DFT-r2SCAN gives YScCu2As4 (yttrium scandium copper arsenide) in P4mm a zz component of the Cu electric-field-gradient tensor in its principal axis system of 1.08 ×10²¹ V/m², a (V_xx − V_yy)/V_zz at the Cu site of 0.51, an abs(C_Q) for Cu of 5.72 MHz and a Cu NQR frequency ν_NQR (highest line) of 2.98 MHz.
DFT-r2SCAN predicts that the Mg-Pd-Zn compound Mg4Pd5Zn in P4/mmm has an incompressibility of 113 GPa.
DFT-r2SCAN predicts that LaRhGe (lanthanum rhodium germanide) in P2_1/c has an interband part of Im ε(ω) at a photon energy of 3 eV of 16 and an interband part of Im ε(ω) at a photon energy of 5 eV of 9.0.
r2SCAN+rVV10 predicts that AlGeSe in R-3m has an electron effective mass of 0.55 mₑ.
r2SCAN+rVV10 gives Rb2Cu3Br8 (rubidium copper bromide) in P-1 a mean atomic volume of 29.7 Å³/atom.
DFT-r2SCAN gives Sc3MgRu2 in P4/mmm a wavelength of the dip in reflectivity of 420 nm and a R at the reflectance dip of 41 %.
DFT-r2SCAN gives La2FeIrSi4 (lanthanum iron iridium silicide) in Amm2 an unscreened plasma frequency of 1.97 eV, a square root of the mean-square Fermi velocity of 2.52 ×10⁵ m/s, a ρλ of 35.8 ×10⁻¹⁶ Ω m², a minimum plasma frequency of 1.39 eV, a largest principal value of ω_p of 2.22 eV and an electrical resistivity times electron mean free path (ρ·λ) for transport along the best axis of 28.0 ×10⁻¹⁶ Ω m².
r2SCAN+rVV10 shifted to the HSE06 gap gives RbCeGaS4 (rubidium cerium gallium sulfide) in P2_1/m a calculated E_onset − E_g of 0.01 eV, an optical absorption edge at 10 μm⁻¹ (direct transitions only) of 1.94 eV, a coefficient of direct absorption for 589 nm light of 17 per μm and a maximum theoretical PV efficiency for a 0.5-micrometer-thick absorber (direct absorption only) of 33.1 %.
r2SCAN+U shifted to the HSE06 gap predicts that La2MnGaO6 (lanthanum manganese gallium oxide) in P2_1/c has a refractive index at 589 nm at 54° to the c axis of 2.14, a refractive index for 589 nm light polarised parallel to the b-axis of 2.22 and a n(589 nm) at 21° from the a axis of 2.27.
r2SCAN+U predicts that Sr3LaMn4O12 in Im-3m has a Sr 4d partial density of states at the Fermi level per eV per Sr atom of 0.001, a La 5d partial density of states at the Fermi level per eV per La atom of 0.001, a La 4f partial density of states at the Fermi level per eV per La atom of 0.00, a Mn 3d partial density of states at the Fermi level per eV per Mn atom of 0.30 and an O 2p partial density of states at the Fermi level per eV per O atom of 0.043.
r2SCAN+rVV10 gives α-O5Te2Tl2 a pressure derivative of the band gap of -105 meV/GPa, a calculated slope of E_g versus the natural logarithm of volume of 2.45 eV, a calculated volume deformation potential of the minimum direct band gap of 2.49 eV and a bulk modulus of 23.3 GPa.
DFT-r2SCAN gives the V-Rh-Al compound VRh6Al in P4/mmm a zz component of the V electric-field-gradient tensor in its principal axis system of -1.92 ×10²¹ V/m², a (V_xx − V_yy)/V_zz at the V site of 0.00, an abs(C_Q) for V of 2.42 MHz, a V NQR frequency ν_NQR (highest line) of 0.518 MHz, a zz component of the Al electric-field-gradient tensor in its principal axis system of 0.27 ×10²¹ V/m² and a (V_xx − V_yy)/V_zz at the Al site of 0.00.
DFT-r2SCAN gives CaYB12 (calcium yttrium boride) in Fm-3m a DOS at E_F of 0.069 per eV per atom.
DFT-HSE06 gives Sr2HgP2 (strontium mercury phosphide) in Cmc2_1 a calculated lowest direct bandgap of 1.07 eV, a calculated band gap with SOC of 1.08 eV and a calculated spin-orbit-corrected direct band-gap energy of 1.08 eV.
DFT-r2SCAN gives lithium hexafluorohafnate (Li2HfF6) in P-31m an average net Bader charge per Li atom of 0.92 e, an average net Bader charge per Hf atom of 2.93 e and an average net Bader charge per F atom of -0.80 e.
DFT-HSE06 gives Bi2Cu2O4Te2Th in I4/mmm a calculated lowest direct bandgap of 0.67 eV, a calculated band gap with SOC of 0.06 eV and a calculated spin-orbit-corrected direct band-gap energy of 0.08 eV.
DFT-HSE06 gives LiTlUBr6 (lithium thallium uranium bromide) in P-31c a largest unsigned sphere-projected magnetic moment among uranium sites of 1.94 μB.
r2SCAN+U+rVV10 gives H2Mg4NiO6 in P-3m1 a hole effective mass in the ab plane of 1.8 mₑ.
DFT-r2SCAN gives cobalt phosphoselenide (CoPSe) in P2_1/c a formation energy relative to the convex hull of 0.0 meV/atom, a cohesive energy of 4.02 eV atom⁻¹ and a theoretical density of 6.28 g/cm³. As measured, CoPSe (pyrite-type derivative, Pa-3) has a density of 6.29 g/cm³ (298 K, high-pressure modification, X-ray density).
DFT-r2SCAN gives the Zr-Zn-Ga compound Zr3ZnGa3 in C2/m a DOS at E_F of 0.44 per eV per atom.
DFT-r2SCAN predicts that La3Ag4Au4 in Immm has a ⟨V_Bader⟩(La) of 22.5 Å^3, a ⟨V_Bader⟩(Ag) of 21.6 Å^3 and a ⟨V_Bader⟩(Au) of 26.2 Å^3.
DFT-r2SCAN gives Ti2MnCu in P4/mmm (remark: metallic, and in good metals electrons carry most of the heat) a Pugh ratio (K/G) of 2.86, a longitudinal sound velocity of 6.10 km s⁻¹, a sound velocity v_T (shear mode) of 2.98 km s⁻¹, a Debye sound velocity v_D of 3.35 km s⁻¹, a Debye characteristic temperature of 417 K and a minimum lattice contribution to the thermal conductivity of 1.2 W/mK.
DFT-r2SCAN gives AlPu3S6 in Cmc21 an average net Bader charge per Al atom of 2.34 e, an average net Bader charge per Pu atom of 1.86 e and an average net Bader charge per S atom of -1.32 e.
r2SCAN+SOC gives O5PaSiTl in C2/c a spin splitting of the valence band of 0.00 meV, a spin-splitting parameter α of the valence band of 0.00 eV Å, a magnitude of the conduction-band spin splitting of 0.00 meV and a spin-splitting coefficient α_CB of 0.00 eV Å.
DFT-r2SCAN gives the Ca-Ag-Sn compound Ca2Ag2Sn in P4/mbm a ρλ along the worst axis of 31.9 ×10⁻¹⁶ Ω m².
r2SCAN+U gives cobalt pyroarsenate (Co2As2O7) in P1 an electron density-of-states effective mass of 0.39 mₑ, an electron effective density of states (Nc) at 300 K of 6e+18 cm^-3, a ΔE to next CB (same spin) of 0.69 eV, an effective mass (holes) of 43 mₑ, an effective hole mass for density of states calculations of 19 mₑ and a 300 K effective density of valence-band states N_V of 2e+21 cm^-3.
DFT-r2SCAN gives the In-Ga-Bi compound In9Ga2Bi in P4/mmm (remark: elastically unstable) a C11 of 39.6 GPa, a C12 of 49.9 GPa, a C13 of 38.5 GPa, a C33 of 47.4 GPa, a C44 of 4.2 GPa and a C66 of 3.8 GPa.
r2SCAN+rVV10 predicts that C13H18N2O in P2_1 has a hole eff. mass (6° from ab-plane normal) of 28 mₑ and a b-axis hole effective mass of 40 mₑ.
DFT-r2SCAN predicts that CCo6Ge2 in P4/mmm has a CIELAB lightness L* of 78, an a* coordinate in CIELAB color space of 0.00, a CIE b* of 3 and a CIELAB chroma C* of 3.
DFT-r2SCAN predicts that the Cr-Pd-Pt compound CrPdPt4 in Pmmm has an enthalpy of formation of -0.20 eV atom⁻¹.
DFT-r2SCAN predicts that rock-salt magnesium sulfide has a shear modulus μ of 57.5 GPa, a Young's modulus E of 139 GPa, a Poisson's ratio ν of 0.21, a theoretical density of 2.66 g/cm³, a bulk modulus of 79.7 GPa and a universal elastic anisotropy (A_U) of 0.01. As measured, it has a density of 2.68 g/cm³ (cubic, 298 K) and a bulk modulus of 78.9 GPa.
DFT-r2SCAN gives indium vanadate (InVO4) in I4_1/amd a pressure derivative of the band gap of 22.4 meV/GPa, a calculated slope of E_g versus the natural logarithm of volume of -3.76 eV, a calculated volume deformation potential of the minimum direct band gap of -3.76 eV and a bulk modulus of 168 GPa. Measurements on InVO4 (CrVO4-type, Cmcm) find a bulk modulus of 69 GPa. Measurements on InVO4 (phase II) find a pressure slope of the gap of 13.5 meV/GPa (optical absorption).